formula	space group	system	functional	result	lab value
rhombohedral Al3GaAsSb3	No. 160	-	DFT-r2SCAN	lattice parameter a 4.277 angstrom; unit cell dimension c 41.91 angstrom	-
rhombohedral AlGaB3N5	No. 160	Zn dopant on an Al site, 1/4 substitution	DFT-PBEsol	lattice parameter a 2.782 angstrom; unit cell dimension c 34.94 angstrom; average nearest-neighbor distance at the 4-coordinate dopant site 1.902 angstrom; volume change per atom -0.287 %	-
Cd3Zn3S4Se2	P3m1	Cu substituting for Zn (next to 4 S), 1 in 9	DFT-PBE	lattice parameter a 4.068 angstrom; unit cell dimension c 20.17 angstrom; average nearest-neighbor distance at the 4-coordinate dopant site 2.384 angstrom; volume change per atom -0.711 %	-
L12 Pt3Ti	No. 221	-	DFT-PBEsol	lattice parameter a 3.895 angstrom; density 17.79 g/cc; average nearest-neighbor distance ⟨dNN⟩ 2.754 angstrom; smallest interatomic separation 2.754 angstrom	a = 3.898 Å (L1_2, 298 K)
rhombohedral LaN3O6	No. 160	-	DFT-PBEsol	lattice parameter a 10.32 angstrom; unit cell dimension c 4.279 angstrom	-
bct Si	No. 139	-	DFT-r2SCAN	lattice parameter a 6.654 angstrom; unit cell dimension c 3.845 angstrom; density 2.192 g/cc; average nearest-neighbor distance ⟨dNN⟩ 2.344 angstrom; mean nearest-neighbour (NN) distance of silicon for a coordination number of 4 2.361 angstrom	Si (phase not stated): density 2.33 g/cm³ (77 K)
TaNbCr4	F-43m	Mn substituting for Ta, 1 in 4	DFT-PBEsol	lattice parameter a 6.829 angstrom; average nearest-neighbor distance at the 16-coordinate dopant site 2.836 angstrom; volume change per atom -1.372 %	-
Hf3P2	Pnma	W substituting for Hf (site 1 of 3), 1 in 24	DFT-PBEsol	lattice parameter a 10.04 angstrom; unit cell dimension b 3.556 angstrom; unit cell dimension c 9.705 angstrom; average nearest-neighbor distance at the 4-coordinate dopant site 2.615 angstrom; volume change per atom -0.960 %	-
monoclinic Pt3ZrSi4	No. 6	-	DFT-r2SCAN	lattice parameter a 5.703 angstrom; unit cell dimension b 3.646 angstrom; unit cell dimension c 6.246 angstrom	-
2H-AlP	-	Sb dopant on a P site, 1/18 substitution	DFT-PBEsol	lattice parameter a 3.890 angstrom; unit cell dimension c 6.389 angstrom; average nearest-neighbor distance at the 4-coordinate dopant site 2.580 angstrom; volume change per atom 1.943 %	-
hexagonal InTaSe2	No. 187	Ga dopant on an In site, 25% Ga substitution	DFT-r2SCAN	lattice parameter a 3.432 angstrom; unit cell dimension c 9.307 angstrom; average nearest-neighbor distance at the 8-coordinate dopant site 3.306 angstrom; volume change per atom -0.763 %	-
trigonal MoWTaP3	No. 156	-	DFT-r2SCAN	lattice parameter a 3.256 angstrom; unit cell dimension c 9.710 angstrom	-
monoclinic In3As2Sb	No. 6	-	DFT-PBE	lattice parameter a 7.763 angstrom; unit cell dimension b 4.485 angstrom; unit cell dimension c 10.97 angstrom	-
cuprostibite (Cu2Sb)	-	-	DFT-PBEsol	lattice parameter a 3.956 angstrom; unit cell dimension c 6.029 angstrom	a = 3.99, c = 6.09 Å (Cu2Sb type)
2H-SiC	-	Fe dopant on a Si site, 1/18 substitution	DFT-r2SCAN	lattice parameter a 3.081 angstrom; unit cell dimension c 5.071 angstrom; average nearest-neighbor distance at the 4-coordinate dopant site 1.980 angstrom; volume change per atom 0.882 %	-
tetragonal Ge3C	No. 115	-	DFT-PBEsol	lattice parameter a 3.621 angstrom; unit cell dimension c 10.29 angstrom	-
ZrHfS2Te2	-	P dopant on a S site (next to 2 Hf and 1 Zr) in a sheet, 1/12 substitution	DFT-PBE	lattice parameter a 3.811 angstrom; unit cell dimension b 6.600 angstrom; thickness d from the bottommost to the topmost atom 3.323 angstrom; average nearest-neighbor distance at the 3-coordinate dopant site 2.523 angstrom; relative change in area per atom 0.790 %	-
monoclinic Ta2ZrC3	No. 12	Sc dopant on a Zr site, 25% Sc substitution	DFT-PBE	lattice parameter a 5.556 angstrom; unit cell dimension b 9.614 angstrom; unit cell dimension c 5.569 angstrom; average nearest-neighbor distance at the 6-coordinate dopant site 2.302 angstrom; volume change per atom -0.524 %	-
trigonal Al2Zn	No. 164	-	DFT-PBEsol	lattice parameter a 2.833 angstrom; unit cell dimension c 13.44 angstrom	-
trigonal Ti3LiS6	No. 164	P dopant on a S site (site 2 of 3), 1/18 substitution	PBE+D3(BJ)	lattice parameter a 3.358 angstrom; unit cell dimension c 17.01 angstrom; average nearest-neighbor distance at the 3-coordinate dopant site 2.441 angstrom; volume change per atom -1.108 %	-
NaScZn4N4	P2/m	-	DFT-PBEsol	lattice parameter a 5.774 angstrom; unit cell dimension b 3.343 angstrom; unit cell dimension c 5.821 angstrom	-
rhombohedral ZnS	No. 160	-	DFT-PBEsol	lattice parameter a 3.786 angstrom; unit cell dimension c 37.19 angstrom	a = 3.82, c = 37.44 Å (12R)
tetragonal ErLiO2	No. 141	-	DFT-PBE	lattice parameter a 4.408 angstrom; unit cell dimension c 10.57 angstrom; density 6.671 g/cc; average nearest-neighbor distance ⟨dNN⟩ 2.225 angstrom; smallest interatomic separation 2.225 angstrom	a = 4.42, c = 10.2 Å (tetragonal, α-LiFeO2 type, X-ray diffraction)
monoclinic Ni2Co3Si10	No. 12	-	DFT-PBE	lattice parameter a 6.585 angstrom; unit cell dimension b 19.02 angstrom; unit cell dimension c 3.797 angstrom	-
RuCoAl2	Fm-3m	Sn substituting for Al, 1 in 16	DFT-PBEsol	lattice parameter a 5.846 angstrom; average nearest-neighbor distance at the 8-coordinate dopant site 2.570 angstrom; volume change per atom 1.692 %	-
2H-AlAgO2	-	Si dopant on an Al site, 1/8 substitution	DFT-PBEsol	lattice parameter a 2.860 angstrom; unit cell dimension c 12.41 angstrom; average nearest-neighbor distance at the 6-coordinate dopant site 1.827 angstrom; volume change per atom 0.384 %	-
hexagonal WTaSe4	No. 187	As dopant on a Se site (next to 3 W), 25% As-doped, under +0.5% (0001) epitaxial strain	rev-vdW-DF2	lattice parameter a 3.380 angstrom; unit cell dimension c 12.23 angstrom; average nearest-neighbor distance at the 3-coordinate dopant site 2.532 angstrom; volume change per atom -5.256 %	-
1T-NiTe2	-	-	DFT-PBEsol	lattice parameter a 3.828 angstrom; unit cell dimension c 5.151 angstrom	a = 3.843 Å (CdI2 type, X-ray powder diffraction)
SnSSe	P3m1	-	PBE+D3(BJ)	lattice parameter a 3.754 angstrom; unit cell dimension c 17.87 angstrom	-
trigonal ordered MoSe1.5Te0.5	No. 164	-	PBE+D3(BJ)	lattice parameter a 3.331 angstrom; unit cell dimension c 25.96 angstrom	-
Zn5S3Se2	Cm	-	DFT-PBE	lattice parameter a 6.808 angstrom; unit cell dimension b 3.931 angstrom; unit cell dimension c 16.25 angstrom	-
trigonal ZnMg2O3	No. 164	-	DFT-PBE	lattice parameter a 3.029 angstrom; unit cell dimension c 7.393 angstrom	-